HSE06 run on Ba3Si2Ge2 (space group Immm) finished: lowest optical-branch frequency at the BZ center (negative for an imaginary mode) = -49.68 1/cm
r²SCAN run on PbZn4S5 (space group I4/mmm) finished: atomic volume = 19 Å³ per atom
LDA run on Sc4CuO7 (space group C2/m) finished: average DOS within approximately ±0.4 eV of the Fermi level = 0.068 states/eV per atom
PBE0 run on MnPtO4 (space group C2/m) finished: highest spin magnetic moment among all atomic sites = 3.105 μ_B